Computed values

fcc Au Σ11 (113)[1-10] symmetric tilt grain boundary containing F solute, one solute atom per 0.71 nm² / PBEsol (remark: the same calculation in r2SCAN missed its lab check) / solute binding energy at the most stable site relative to a substitutional site in bulk Au, negative if bound: -0.16 eV